First-principles data

crystal & symmetry & case & method & remark & result \\
\hline
bare monoclinic HfO₂ (1̄11) slab & - & band of the antisymmetric deformation of CH3 bonded to N (8 modes per cell) at the reacting site after the step SiMe2(NMe2)2 → SiMe2(NMe2)* + NMe2*, 1.3 nm² surface cell & r2SCAN+rVV10 & such values missed their lab check in r2SCAN+rVV10; the product may have lower forms & intensity-weighted ⟨ν̃_harm⟩ 1483 cm^-1; harmonic freq. (deuterated, H → D) 1066 cm^-1 \\
rhombohedral barium titanium oxide & R3m & gadolinium substitutional on barium, under the most favourable growth conditions for the dopant, Δμ_Gd = -1.69 eV and Δμ_Ba = -1.17 eV relative to the elemental phases & r2SCAN with HSE06 band edges & the guest's 4f shell is frozen; not checked against measurements & E_form at the VBM (q = +1) -3.13 eV; energy of defect formation with the Fermi level at the gap centre -1.15 eV \\
polar Pca2₁ phase of Hf₀.₅Zr₀.₅O₂ with 18.8 cat.% Ho and compensating vacancies on 4.69% of O sites & - & relaxed lattice parameters and positions (zero stress), one Hf₁₃Zr₁₃Ho₆O₆₁ SQS, no configurational averaging & LDA & not checked against measurements; the polar phase is strongly distorted; a more distorted form of the stress-free polar phase is lower & cell parameter a 5.166 Å; cell length b 5.081 Å; unit-cell parameter c 5.082 Å \\
N substituting for O near the a-Al₂O₃/a-InGaZnO₄ interface & - & site in the amorphous Al₂O₃ film, 0.4 Å off interface 2, bonds to 2 aluminum and 2 indium & HISS & one site in one model; includes a wider rearrangement of the stack; the same calculation in HSE06 missed its lab check & effective Hubbard correlation energy U of the defect at charge +1 -0.36 eV; effective Hubbard correlation energy U of the defect at charge 0 -0.21 eV \\
a single W adatom on Ta(110) with Ir in a quarter of its top layer & - & - & PBEsol & not checked against measurements; the added element's arrangement is assumed & ΔE_hop, easy direction 1.885 eV; E_exch, barrier for swapping with a top-layer atom 1.293 eV \\
polar Pca2₁ phase of HfO₂ with 6.25 cat.% Na and compensating vacancies on 4.69% of O sites & - & cell relaxed to zero stress, single Hf₃₀Na₂O₆₁ SQS, all units switched together through Pbcm, oxygen penetrating the cation planes & HSE06 on r2SCAN+rVV10 geometries & - & calculated electronic band gap (at the transition state) 4.96 eV \\
amorphous In-Ga oxide (In:Ga = 2:1) & - & In atom (bonded to 6 O; 2.76 Å from the defect) at interstitial H (charge +1; as a hydroxyl; nearest metals In at 2.6 Å, Ga at 2.6 Å, In at 2.7 Å, In at 2.8 Å and In at 3.5 Å) & r2SCAN & not checked against measurements; a learned potential made the glass; without the cell's charged background, about 0.2 eV higher per unit of positive charge; with the core hole its sign may differ & initial-state In 1s binding energy relative to the average for indium in the defect-free film 0.09 eV; initial-state contribution to the In 1s binding energy shift, referenced to the same atom with no defect present 0.02 eV \\
Be-doped wurtzite ZnO with Be on 25% of cation sites & - & (0001) epitaxial film, biaxial strain of 0%, alloy modelled by one Zn₃₆Be₁₂O₄₈ SQS, spatially uniform P reversal passing through hexagonal BN-like layers & r2SCAN+rVV10 & not checked against measurements & ferroelectric switching barrier 235.7 meV per formula unit; E_reversed − E_initial (dopants fixed in place) -3.1 meV per formula unit; spontaneous polarization P_s (half the switched charge along c) 92.6 μC/cm2 \\